Calculated properties

DFT-r2SCAN predicts that Sc3InCr2O12 (#38) has a mean nearest-neighbour (NN) distance of scandium for a coordination number of 6 of 2.141 Å. r2SCAN+D3(BJ) predicts that LaSc3I4Br4 (#8) has a mean nearest-neighbour (NN) distance of scandium for a coordination number of 6 of 2.863 Å and a mean nearest-neighbour (NN) distance of lanthanum for a coordination number of 6 of 3.057 Å. DFT-r2SCAN predicts that YScIn4N6 (#12) has a mean nearest-neighbour (NN) distance of scandium for a coordination number of 6 of 2.298 Å and a mean nearest-neighbour (NN) distance of yttrium for a coordination number of 6 of 2.385 Å.